DFT results

With r²SCAN, from the optical spectrum, we obtain for BaNbO$_{3}$ in P23, #195 a plasma frequency of the Drude term of 0.36 eV.